Computed values

At the RPBE ΔSCF on r2SCAN+rVV10 geometries level, a surface Co atom (bonded to 9 Co, and to C and O of the adsorbate; level with the adsorbate-free surface's top heavy atom) beside intact adsorbed CF3COOH on uncovered (0001) face of cobalt (θ = 1.19 nm⁻²) (remark: its lab check passed, but had no case like this; its calibration, in a metal, may not carry over; about the mean of a spin-split line) shows a core-level Co 2p3/2 binding energy (from the Fermi level, calibrated to one measured line) of 778.30 eV.